Computed values

compound & symmetry & system & theory & remark & result \\
\hline
amorphous-phase InGaZnO$_{4}$ & - & O atom (neighbours Ga at 1.92 Å (which has 4 O), Ga at 1.94 Å (4 O), Zn at 1.99 Å (5 O), In at 2.28 Å (6 O); 2.47 Å from the defect) at an O vacancy (charge +2; the missing O was bonded to 2 In and 1 Ga; nearest metals Ga at 2.4 Å, In at 2.5 Å, In at 2.5 Å, Ga at 3.0 Å and Zn at 3.1 Å) & LAK with a full core hole on r2SCAN geometries & such values missed their lab check; a learned potential made the glass & shift in the O K-edge absorption threshold with respect to the same atom without the defect -0.33 eV; shift of the intensity-weighted mean energy of the O K-edge absorption vs. the same atom with the defect absent 0.16 eV \\
metal-ferroelectric-metal stack of (001)-oriented P4mm BaTiO$_{3}$ and Al(001) electrodes at zero bias & - & 16 cation planes thick, ending in TiO2 below and BaO above, fcc Al strained to fit the film, abrupt single-domain model, polarized away from the top interface & PBEsol on r2SCAN+rVV10 geometries & the same calculation in HSE06 missed its lab check; an electrode reconstructed; carriers spilled into the film in r2SCAN+rVV10, so barriers and fields reflect a pinned band edge, not the interface & conduction-band offset from the electrode Fermi level (P away from the interface) -0.44 eV; electron barrier height for polarization directed toward the interface -0.14 eV; hole injection barrier at the electrode from which the polarization points away 2.25 eV; φ$_{Bp}$ at the interface where P points from the film into the electrode 1.96 eV \\
Sn–La pair (neutral atoms, isolated) & - & lowest state identified, atoms colliding head-on, vs. initial relative kinetic energy & scalar-relativistic PBE0 & not checked against measurements & turning-point distance for a collision energy of 1 eV 2.185 angstrom; turning-point distance for a collision energy of 3 eV 2.080 angstrom; turning-point distance for a collision energy of 10 eV 1.872 angstrom; turning-point distance for a collision energy of 30 eV 1.612 angstrom; turning-point distance for a collision energy of 100 eV 1.286 angstrom; turning-point distance for a collision energy of 300 eV 1.006 angstrom \\
vacant O site in amorphous Ga–Zn oxide (Ga:Zn = 1:1) & - & - & HSE06 & a learned potential made the glass; not checked against measurements; the RPA puts such levels lower in energy & std. dev. over samples of the +2/0 transition energy level, most stable site for each charge 0.17 eV \\
Zr$_{2}$Zn & I4/mmm & cell and coordinates from the r²SCAN meta-GGA & r2SCAN + Boltzmann transport with a constant relaxation time & this method missed its lab check on Hall coefficients for a constant mean free path; the lattice has imaginary phonons at 295 K in one or more functionals & ordinary low-field Hall coefficient R$_{H}$ for B ∥ a at 295 K (negative for electrons) -2.82 ×10⁻¹⁰ m³/C; normal Hall coefficient at 295 K in a weak magnetic field parallel to c (negative for n-type conduction) -2.76 ×10⁻¹⁰ m³/C; orientationally averaged weak-field ordinary Hall coefficient at 295 K -2.80 ×10⁻¹⁰ m³/C \\
amorphous In-Ga-O with In:Ga = 1:5 & - & O atom (bonded to 1 In and 2 Ga; 2.97 Å from the defect) at an O vacancy holding two H (charge +2; as one H on metal and a hydroxyl; the missing O was bonded to 3 Ga; nearest metals Ga at 2.0 Å, Ga at 2.2 Å, Ga at 2.6 Å, Ga at 3.2 Å and Ga at 3.4 Å) & r²SCAN & not checked against measurements; a learned potential made the glass; without the cell's charged background, about 0.2 eV higher per unit of positive charge; with the core hole its sign may differ & initial-state contribution to the O 1s binding energy shift from the average over O atoms in the defect-free film -0.25 eV; initial-state O 1s core-level binding energy shift relative to the same atom in the defect-free structure 0.00 eV \\
GeH$_{2}$(SiH$_{3}$)-SiH$_{3}$ + HO$_{2}$⁻ reaction in aqueous solution (Ge–Si bond oxidation, SiGe cluster model) & - & 1 further explicit water, etchant at 1 mol/L, an alternative to the lowest path found, multistep oxidation & ωB97M-V/SMD//B3LYP-D4 & this method missed its lab check; rough, as a constrained structure stands in for a saddle; with so few waters the separated reactants lie too high, so the etchant seems too reactive; ωB97M-V's barriers for Ge and SiGe are far above those from measured etch rates & effective activation Gibbs energy at 25 °C (maximum rise above the lowest preceding minimum, reactants included) 35.6 kJ/mol \\
H at the Σ7 (21$\bar{3}$0)[0001] STGB of Ru (hcp) & - & interstitially segregated, 1.64 solute atoms per square nanometre & LAK + Landauer transport & the same calculation in r2SCAN missed its lab check on pure metals' clean boundaries; may not be converged & solute-induced increase in specific grain boundary resistance -0.001 fΩ m²; ASR (area-specific resistance) 0.578 fΩ m²; ⟨R⟩, average electron reflection probability 45.9 %; Landauer–Büttiker conductance per unit area 0.7944 ×10¹⁵ S/m² \\
EtCpH adsorbed on Ru/Si-terminated CsCl-type RuSi(110) & - & EtCpH: 1-ethylcyclopentadiene & detailed balance with unit sticking on r2SCAN+rVV10//rev-vdW-DF2 & the same calculation in rev-vdW-DF2 missed its lab check on binding energies & desorption rate constant at 200 °C, log10(k/s⁻¹) 2.7; desorption rate constant at 300 °C, log10(k/s⁻¹) 5.5; desorption rate constant at 400 °C, log10(k/s⁻¹) 7.4 \\
orthorhombic (Pca2_1) HfO$_{2}$(001) ferroelectric capacitor with Al(111) electrodes at zero bias & - & t$_{FE}$ = 8 cation layers, Al (fcc) strained to the FE, abrupt interfaces, single domain, P referenced to Fm-3m fluorite & HSE06 band edges on the r2SCAN+rVV10 line-up & this method missed its lab check; the electrode is strained by up to 7.3% & conduction-band offset from the electrode Fermi level (P away from the interface) 2.21 eV; electron barrier height for polarization directed toward the interface 2.26 eV; hole injection barrier at the electrode from which the polarization points away 3.92 eV; φ$_{Bp}$ at the interface where P points from the film into the electrode 3.87 eV \\
MoO$_{2}$Cl$_{2}$ adsorbed on the hydroxylated ($\bar{1}$11) surface of monoclinic HfO$_{2}$ carrying 2.3 terminal OH, 2.3 bridging OH and 2.3 H$_{2}$O per nm² & - & not dissociated, surface concentration 0.76E14 cm-2 & r2SCAN+rVV10 & not checked against measurements; a bond of the surface opens & adsorption energy E$_{ads}$ (negative = exothermic) -2.31 eV \\
rock salt-type AlN:Zn,V (8.33% Zn, 4.17% V, relative to all cations) & - & zero stress, one Al$_{42}$Zn$_{4}$V$_{2}$N$_{48}$ special quasirandom structure (SQS) & LDA & not checked against measurements & cell parameter a 4.041 angstrom \\
the gas-phase dissociative ionization e⁻ + Si(OH)(OtBu) → Si(OtBu) + OH⁺ + 2 e⁻ & - & - & ωB97M-V//ωB97X-D3(BJ) & not checked against measurements & thermodynamic threshold energy at 0 K 18.35 eV \\
initially bare Si(100), with buckled dimers (p(2×2)), after adsorbing 0.8 HCl per nm² & - & 1.18 nm² cell & r2SCAN+rVV10 & - & pre-modification mean Bader charge of surface Si that becomes bonded to 1 added Cl -0.35 e; mean Bader charge of surface Si bonded to 1 added Cl, after modification 0.63 e; mean Si–Si back-bond length before modification, for back bonds that stay intact, surface Si bonded to 1 of the added Cl 2.334 angstrom; mean interatomic distance along intact Si–Si back bonds in the modified surface, for surface Si binding 1 added Cl 2.376 angstrom \\
Ge-centred dangling bond with Si₂Ge back-bonds near the SiO$_{2}$/Si$_{0.75}$Ge$_{0.25}$(001) interface with Si$_{0.75}$Ge$_{0.25}$ at its own relaxed lattice constant & - & 0.9 Å into the Si0.75Ge0.25 from interface 1, total charge +1, reaction: Ge-H + H on an anion → bare Ge + H2 & HSE06 & one path at one site in one model; this method missed its lab check & activation energy of the reverse reaction 0.44 eV \\
hydroxylated alpha-Al$_{2}$O$_{3}$ (0001) surface with 15.3 bridging OH groups per square nanometre & - & reaction O-H* + ZrCl4 → O-ZrCl3* + HCl (first ligand exchange), 1.37 nm² simulation cell & ωB97M-V//r2SCAN+rVV10 & not checked against measurements; other bonds change too & overall reaction energy, from separated reactants to separated products -1.86 eV; reaction energy to the adsorbed product state, referenced to the separated reactants, before desorption -2.40 eV; desorption energy of the volatile product 0.54 eV \\
amorphous mixed oxide of indium, gallium and zinc in the atomic proportions 1:2:1 & - & In atom (neighbours O at 2.07, 2.11, 2.13, 2.17 and 2.23 Å; nearest metal Ga at 3.09 Å; 5.04 Å from the defect) at an O vacancy holding one H (charge 0; as H on metal; the missing O was bonded to 3 In and 1 Ga; nearest metals Ga at 2.2 Å, In at 2.4 Å, In at 2.5 Å, In at 2.6 Å and Zn at 3.1 Å) & r²SCAN & a learned potential made the glass; it may ionize in a larger cell; this form is never the stable one in HSE06 & site-projected s spin magnetisation (PAW sphere) 0.003 electrons; spin-up minus spin-down p occupancy of the atom's PAW sphere 0.000 electrons; atomic d spin population ρ$_{d}$ within the PAW radius 0.000 electrons \\
ordered Hf$_{0.5}$Zr$_{0.5}$O$_{2}$ & Cmmm & point defect Ti$_{Hf}$ & HSE06 & this charge state isn't settled & shortest Ti–O separation, defect charge -2 2.15 angstrom; Δr(Ti) from the lattice site, q = -2 0.00 angstrom \\
SiFN(CH$_{3}$)$_{2}$(ads) → N(CH$_{3}$)$_{2}$(ads) + SiF(ads) on NiSi$_{2}$(111) with Si termination & - & - & harmonic transition-state theory on RPBE//rev-vdW-DF2 & - & log10 of the forward rate coefficient in s⁻¹ at 200 °C 10.3; log10 of the forward rate coefficient in s⁻¹ at 300 °C 10.9; log10 of the forward rate coefficient in s⁻¹ at 400 °C 11.4; log10 of the reverse rate constant in s⁻¹ at 300 °C, per site at unit coverages 10.5 \\
reaction 20 Mo(s) + Mo(CH2CHCH2)Cp(CO)2(g) → 10 Mo2C(s) + MoO2(s) + 5 H2(g) & - & - & RPBE//rev-vdW-DF2 & this method missed its lab check, putting depositions too far uphill & ZPE-uncorrected reaction energy (electronic energies only) -5.31 eV; reaction free energy at 200 °C with each gas at 1 bar -8.34 eV; reaction free energy at 300 °C with each gas at 1 bar -8.69 eV; reaction free energy at 400 °C with each gas at 1 bar -9.06 eV \\
aqueous conversion of [B(C4H4O6)(OH)2]⁻ (tetrahedral, singlet, ligand bound by 1 alcohol O and 1 carboxyl O, protonated at alcohol O and carboxyl O) to [B(C4H3O6)(OH)]⁻ (trigonal planar, singlet, ligand bound by 2 alcohol O, protonated at carboxyl O) & - & balanced by liquid water; ligand, in any protonation state: L-tartrate & LC-ωPBE-D3(BJ)/SMD//B3LYP-D4 with no outer waters & not checked against measurements & ΔG°(25 °C) -1.1 kJ/mol \\
RuAl & Pm$\bar{3}$m & Mg diffusing by the vacancy mechanism, on the Ru sublattice, in a pair with one Ru vacancy & PBEsol on r2SCAN geometries & the same calculation in r2SCAN missed its lab check; an upper bound & activation energy of diffusion at a fixed vacancy concentration 2.18 eV \\
bare Cu(111) & - & O atom (bonded to H and C) of intact adsorbed tBuCOOH, coverage 1.14 per nm² & r2SCAN+rVV10 & - & interatomic distance between bonded O and H atoms 0.99 angstrom; interatomic distance between bonded O and C atoms 1.32 angstrom; height h above the top non-H atom of the adsorbate-free slab 3.0 angstrom \\
a vacancy of Se in free-standing monolayer InSe & - & - & rev-vdW-DF2 & such values missed their lab check & (0/1-) defect level above the top of the valence band 1.75 eV; (0/1-) defect level below the bottom of the conduction band -0.29 eV; Fermi-level position of the 0/-1 charge-state transition, with the vacuum level as zero -4.40 eV; (1-/2-) defect level above the top of the valence band 2.40 eV; (1-/2-) defect level below the bottom of the conduction band -0.94 eV; Fermi-level position of the -1/-2 charge-state transition, with the vacuum level as zero -3.75 eV \\